formula & symmetry & system & method & computed bandgap energy [eV] & observed \\
\hline
K2Ga3Te4 & C2/m & - & r2SCAN meta-GGA & 0.9 & - \\
RbNaSi2H6 & R-3, No. 148 & - & r2SCAN meta-GGA & 3.1 & - \\
UAsSe & P4/nmm, No. 129 & - & r²SCAN+rVV10 & 0.0 & band gap = 0 eV (PbFCl type, metallic, no gap) \\
Sc2Al2CO4 & R3m, No. 160 & - & HSE06 hybrid DFT & 1.9 & - \\
LiAuBr4 & P-42c & - & HSE06 hybrid DFT & 2.2 & - \\
Mg3SbAs & P63mc & - & HSE06+D3 & 2.0 & - \\
Rb2Pb3O7 & C2/m, No. 12 & - & HSE06 hybrid DFT & 1.4 & - \\
CaYFeTe4 & Pmm2, No. 25 & - & HSE06 hybrid DFT & 0.0 & - \\
Sr2BN2Cl & R-3m, No. 166 & - & HSE06 hybrid DFT & 3.6 & - \\
Li3Pt2Sb2 & I-42d, No. 122 & NM calculation & r2SCAN meta-GGA & 0.0 & - \\
cubic Zr2C & Fd-3m, No. 227 & - & DFT (PBE) & 0.0 & - \\
Co4Sb5As3 & P1, No. 1 & - & r2SCAN meta-GGA & 0.0 & - \\